First-principles data

When solid Al2(C11H23NO3)2(Me)2 (C11H23NO3 has SMILES COCCN(CC(C)(C)[O-])CC(C)(C)[O-]) (P-1 phase, molecular solid, 1 formula unit in each primitive cell) is calculated with rev-vdW-DF2, the d_avg(Al–O) is 1.855 Å, the d_avg(Al–C) is 1.987 Å, the d_avg(Al–N) is 2.296 Å, the closest intermolecular H···H contact is 2.18 Å, the closest approach of carbon and hydrogen atoms in different molecules is 2.85 Å and the closest intermolecular C···C contact is 3.49 Å.